Simulation summary

compound & space group & method & result \\
\hline
PbHgS2 & R-3m & r2SCAN+rVV10 & conduction-band density-of-states effective mass 1.5 mₑ; conduction-band effective DOS at room temperature 4.4e+19 cm⁻³; gap to the next-higher conduction band 1.50 eV; hole mass 0.88 mₑ; density of states effective mass of holes 5.0 mₑ; N$_{v}$ at room temperature 2.8e+20 cm⁻³ \\
YPb$_{2}$RbF$_{8}$ & Pmmm & r²SCAN & conduction-band density-of-states effective mass 0.58 mₑ; conduction-band effective DOS at room temperature 1.1e+19 cm⁻³; gap to the next-higher conduction band 0.66 eV; hole mass 2.4 mₑ; density of states effective mass of holes 2.5 mₑ; N$_{v}$ at room temperature 9.7e+19 cm⁻³ \\
BaLiSbSe$_{3}$ & Pbam & r2SCAN+rVV10 & conduction-band density-of-states effective mass 0.74 mₑ; conduction-band effective DOS at room temperature 1.6e+19 cm⁻³; gap to the next-higher conduction band 0.10 eV; hole mass 2.2 mₑ; density of states effective mass of holes 3.3 mₑ; N$_{v}$ at room temperature 1.5e+20 cm⁻³ \\
Nb$_{2}$Ta$_{3}$Cu$_{15}$S$_{20}$ & P-42m & r²SCAN & conduction-band density-of-states effective mass 2.1 mₑ; conduction-band effective DOS at room temperature 7.4e+19 cm⁻³; gap to the next-higher conduction band 0.14 eV; hole mass 1.0 mₑ; density of states effective mass of holes 2.3 mₑ; N$_{v}$ at room temperature 8.6e+19 cm⁻³ \\
U$_{3}$Cs$_{2}$S$_{8}$ & C2/m & r2SCAN+rVV10 & conduction-band density-of-states effective mass 3.7 mₑ; conduction-band effective DOS at room temperature 1.8e+20 cm⁻³; E(next same-spin CB) − E(lowest CB) 0.25 eV; absolute energy difference between the majority- and minority-spin conduction band edges 0.32 eV; hole mass 1.9 mₑ; density of states effective mass of holes 3.0 mₑ \\
MnTlSbI$_{6}$ & P312 & r2SCAN+U+rVV10 & conduction-band density-of-states effective mass 3.1 mₑ; conduction-band effective DOS at room temperature 1.4e+20 cm⁻³; E(next same-spin CB) − E(lowest CB) 0.00 eV; hole mass 2.5 mₑ; density of states effective mass of holes 2.9 mₑ; N$_{v}$ at room temperature 1.2e+20 cm⁻³ \\
MnO$_{5}$P & C2/c & r2SCAN+U & conduction-band density-of-states effective mass 6.6 mₑ; conduction-band effective DOS at room temperature 4.2e+20 cm⁻³; E(next same-spin CB) − E(lowest CB) 0.73 eV; hole mass 6.6 mₑ; density of states effective mass of holes 8.6 mₑ; N$_{v}$ at room temperature 6.4e+20 cm⁻³ \\
InCuI$_{4}$ & I-4 & r2SCAN+rVV10 & conduction-band density-of-states effective mass 0.45 mₑ; conduction-band effective DOS at room temperature 7.6e+18 cm⁻³; gap to the next-higher conduction band 1.83 eV; hole mass 1.9 mₑ; density of states effective mass of holes 3.0 mₑ; N$_{v}$ at room temperature 1.3e+20 cm⁻³ \\